DFT results

Eu7Cl2F12 (space group P-6) was studied in r2SCAN and HSE06, where its highest polar longitudinal frequency equals 383 cm-1.